wurtzite GaN (space group P63mc), Be on Ga's site next to a vacancy of Ga, net spin 3 μB at charge -1 and 2 μB at charge -2, in a metastable form at charge -2
functional: DD-r²SCAN
remark: the spin is unsure; such values missed their lab check
vertical emission energy for recombination of a conduction band electron with the defect in charge state -1: 1.08 eV
vertical absorption energy for exciting an electron from the defect at charge -2 to the conduction band: 2.22 eV
vertical luminescence energy for valence-band hole capture, initial defect charge -2: 1.47 eV
vertical excitation energy from the VBM to the defect level, initial charge state -1: 2.61 eV

monoclinic hafnium dioxide (space group No. 14), complex of H in an interstitial position and an O interstitial, total magnetic moment 1 μB for q = +2 and 0 μB for q = +1, metastable configuration at q = +1
functional: DD-r²SCAN
remark: the pair isn't bound at some charges; one charge is only metastable; such values missed their lab check
vertical emission energy for recombination of a conduction band electron with the defect in charge state +2: 3.59 eV

4H-carborundum, complex of a Ge-for-Si substitution and a Mg-for-Si substitution, hk configuration on Si sites, total magnetic moment 1 μ_B for q = -1 and 0 μ_B for q = -2
functional: DD-r²SCAN
remark: the pair isn't bound at some charges; such values missed their lab check
vertical emission energy for recombination of a conduction band electron with the defect in charge state -1: 1.71 eV
vertical absorption energy for exciting an electron from the defect at charge -2 to the conduction band: 2.49 eV
vertical luminescence energy for valence-band hole capture, initial defect charge -2: 1.01 eV
vertical excitation energy from the VBM to the defect level, initial charge state -1: 1.79 eV

bixbyite indium sesquioxide (space group No. 206), complex of a Mo-for-In substitution and H in an interstitial position, on In bonded to 6 O at 2.19 Å on average, magnetization 1 μB per cell at charge +3 and 2 μB per cell at charge +2
functional: DD-r²SCAN
remark: a lower electronic state was found; the pair isn't bound at some charges; the host also self-traps holes; such values missed their lab check
vertical luminescence energy for valence-band hole capture, initial defect charge +2: 1.21 eV
vertical excitation energy from the VBM to the defect level, initial charge state +3: 3.45 eV

tetragonal rutile tin(IV) oxide, S-for-O substitution, spin state with total moment 1 μB for defect charge +5 and 0 μB for defect charge +4
functional: HISS
remark: one charge is never the lowest (negative U); the same atoms are lower as another defect; it has rearranged away from the named sites; an unsure charge correction; such values missed their lab check
vertical emission energy for recombination of a conduction band electron with the defect in charge state +5: 1.08 eV
vertical excitation energy from the VBM to the defect level, initial charge state +5: 2.97 eV

α-aluminium oxide, Mo-for-Al substitution, spin state with total moment 2 μB for defect charge +1 and 3 μB for defect charge 0
functional: DD-r²SCAN
remark: such values missed their lab check
vertical emission energy for recombination of a conduction band electron with the defect in charge state +1: 4.74 eV
vertical absorption energy for exciting an electron from the defect at charge 0 to the conduction band: 7.08 eV
vertical luminescence energy for valence-band hole capture, initial defect charge 0: 3.07 eV
vertical excitation energy from the VBM to the defect level, initial charge state +1: 5.40 eV

low quartz (silicon(IV) oxide), complex of an Al-for-Si substitution and a C-for-Si substitution, spin state with total moment 1 μB for defect charge 0 and 0 μB for defect charge -1
functional: HSE06
remark: such energies were too low in their lab check
vertical emission energy for recombination of a conduction band electron with the defect in charge state 0: 3.23 eV
vertical absorption energy for exciting an electron from the defect at charge -1 to the conduction band: 7.20 eV
vertical luminescence energy for valence-band hole capture, initial defect charge -1: 0.62 eV
vertical excitation energy from the VBM to the defect level, initial charge state 0: 4.59 eV

β-gallia, Zn-for-Ga substitution, Ga site type: 4 × O at mean 1.84 Å, spin polarization 1 μB at q = 0 and 0 μB at q = -1, metastable minimum used for q = -1
functional: DD-r²SCAN
remark: such values missed their lab check
vertical emission energy for recombination of a conduction band electron with the defect in charge state 0: 2.28 eV
vertical absorption energy for exciting an electron from the defect at charge -1 to the conduction band: 4.95 eV

orthorhombic Si₂N₂O (disilicon dinitride oxide) (space group No. 36), Sc-for-Si substitution, spin state with total moment 1 μB for defect charge 0 and 0 μB for defect charge -1
functional: HISS
remark: such values missed their lab check
vertical emission energy for recombination of a conduction band electron with the defect in charge state 0: 4.81 eV
vertical absorption energy for exciting an electron from the defect at charge -1 to the conduction band: 7.21 eV
vertical luminescence energy for valence-band hole capture, initial defect charge -1: 0.22 eV
vertical excitation energy from the VBM to the defect level, initial charge state 0: 2.62 eV

monoclinic ZrO2 (space group P21/c), interstitial C, net spin 1 μB at charge -1 and 0 μB at charge -2, in a metastable form at charge -2
functional: DD-r²SCAN
remark: one charge is never the lowest (negative U); such values missed their lab check
vertical emission energy for recombination of a conduction band electron with the defect in charge state -1: 0.65 eV
vertical absorption energy for exciting an electron from the defect at charge -2 to the conduction band: 3.08 eV

rhombohedral lanthanum aluminum oxide (space group No. 167), Fe-for-Al substitution, spin state with total moment 4 μB for defect charge +1 and 5 μB for defect charge 0
functional: r2SCAN
remark: such energies were too low in their lab check
vertical emission energy for recombination of a conduction band electron with the defect in charge state +1: 2.32 eV
vertical excitation energy from the VBM to the defect level, initial charge state +1: 2.07 eV

AlN (aluminium nitride), complex of a Hf-for-Al substitution and a vacancy on the N sublattice, spin state with total moment 1 μB for defect charge +3 and 0 μB for defect charge +2
functional: r2SCAN
remark: the pair isn't bound at some charges; one charge would lose its carrier to a band; such energies were too low in their lab check
vertical emission energy for recombination of a conduction band electron with the defect in charge state +3: 3.90 eV
vertical excitation energy from the VBM to the defect level, initial charge state +3: 1.01 eV